DFT results

Q: What does r2SCAN+D3(BJ) give for an ultrathin sheet of orthorhombic ZrTe₅ (Cmcm) (layer count 2)?
A: The work function Φ is 4.44 eV.